DFT results

formula & space group & theory & transverse acoustic velocity vT in polycrystalline form [km/s] & θD from the mean sound velocity [K] \\
\hline
V8Co3Pd9 & Cm & PET-OMat-S (machine-learned potential) & 2.504 & 348.8 \\